DFT results

We ran r2SCAN-D4//ωB97X-D3(BJ) on the gas-phase ion-pair formation e⁻ + Hf(NMe2)2(OH) → Hf(NMe2)(OH)⁺ + NMe2⁻ + e⁻ (remark: not checked against measurements) and found that its thermochemical threshold at 0 K is 9.26 eV.
When electron-impact ion-pair formation from gas-phase SiH(OH)3 giving Si(OH)3⁺ and H⁻ is calculated with ωB97M-V//ωB97X-D3(BJ) (remark: not checked against measurements), the thermochemical threshold at 0 K is 9.99 eV.
We ran ωB97M-V//ωB97X-D3(BJ) on the gas-phase dissociative ionization e⁻ + TaCl4(OSiMe3) → TaCl4 + OSiMe3⁺ (rearranged) + 2 e⁻ (remark: not checked against measurements) and found that its thermochemical threshold at 0 K is 10.79 eV.
We ran CCSD(T)//ωB97X-D3(BJ) on the TiCl3 + H⁻ channel of DEA to gaseous TiHCl3 (remark: not checked against measurements; some of this molecule's thresholds have a large triples correction) and found that its thermochemical threshold at 0 K is 1.54 eV.
We ran B2GP-PLYP-D3(BJ)//ωB97X-D3(BJ) on e + GeF2(NH2) → F + GeF(NH2)+ + 2e (dissociative ionization, gas phase) (remark: not checked against measurements) and found that its thermochemical threshold at 0 K is 12.76 eV.
We ran B2GP-PLYP-D3(BJ)//ωB97X-D3(BJ) on the SiHNH⁻ + H fragmentation pathway of electron attachment to an isolated SiH2=NH molecule (parent molecule: silanimine) (remark: not checked against measurements) and found that its thermochemical threshold at 0 K is 1.75 eV.
When the gas-phase ion-pair dissociation e⁻ + RhH2Cl → RhHCl⁺ (rearranged) + H⁻ + e⁻ is calculated with B2GP-PLYP-D3(BJ)//ωB97X-D3(BJ) (remark: not checked against measurements; a species has a lower, rearranged form), the thermochemical threshold at 0 K is 10.17 eV.
When the gas-phase dissociative ionization e⁻ + SbCl5 → SbCl4⁺ + Cl + 2 e⁻ is calculated with PBE0-D3(BJ)//ωB97X-D3(BJ) (remark: not checked against measurements), the thermochemical threshold at 0 K is 10.60 eV.